DFT results

We ran r2SCAN ΔSCF on r2SCAN+rVV10 geometries on a surface O atom (bonded to Hf, and to Sb of the adsorbate; accepting an H bond from O; level with the adsorbate-free surface's top heavy atom) beside the adsorbed product of the step O-H* + Sb(NMe2)3 → O-Sb(NMe2)2* + HNMe2 on hydroxylated monoclinic HfO2(-111), with 2.3 terminal OH and 2.3 bridging OH per nm² (coverage 0.76 per nm²) (remark: its lab check passed, but had no case like this; the product may have lower forms) and found that its initial-state part of the O 1s shift (relative to the substrate's own line) is 0.15 eV.

We ran r2SCAN+rVV10 on the band of the symmetric N-C stretch of CH3 bonded to N (3 modes per cell) at the reacting site after the step Hf-O-H* + Zr(NMe2)4 → Hf-O-Zr(NMe2)3* + HNMe2 (earlier: HfCl4 binds at O-H and loses Cl as HCl, then H2O replaces the grafted group's Cl with OH, releasing HCl (three times)) on α-cristobalite SiO2(101) with 4.9 single silanols per nm² (1.6 nm² cell) (remark: the product may have lower forms) and found that its mean length of the stretching bonds is 1.453 Å, its Cartesian force constant between the bond's two atoms (along the bond) is 19.8 eV/Å² and its share of the named motion in the band is 80 %.